Calculated properties

r2SCAN run on TbAg3Cd3 [Fmm2] finished: volume per atom = 20 A^3/atom
HSE06 run on Cr2VSe4 [C2/m] finished: calculated minimum direct band gap = 1.41 eV
r2SCAN run on Fe6NiZnC [I-4m2] finished: magnetization M = 1.8 μB per atom
r2SCAN run on Ca5Pb3 [P63/mcm] finished: volume per atom = 33 A^3/atom
HSE06 run on Bi2Th3O8I2 [R-3m] finished: calculated minimum direct band gap = 3.40 eV
r2SCAN+rVV10 run on BiRhBr [P21/c] finished: magnetization M = 0.0 μB per atom
r2SCAN run on Y2Ni2Hg [Cmmm] finished: bulk elastic modulus = 87 GPa
r2SCAN+U run on BeCoF6 [R-3] finished: calculated band gap = 1.8 eV
r2SCAN run on Cs2PtHg [Fm-3m] finished: theoretical density = 7.38 g/cm^3, formation energy ΔE_cp relative to the most competing phases = 107 meV/atom, cohesive energy of the solid = 1.94 eV atom⁻¹
r2SCAN run on sapphire (Al2O3) finished: theoretical density = 3.99 g/cm^3, cohesive energy of the solid = 6.45 eV atom⁻¹; vs lab value: density 3.96 g/cm³ (hexagonal close-packed oxygen (corundum)), cohesive energy 6.342 eV per atom (hexagonal, 0 K)
r2SCAN run on MnCrS2 [R-3m] finished: volume per atom = 17 A^3/atom
r2SCAN run on PON [I212121] finished: magnetization M = 0.0 μB per atom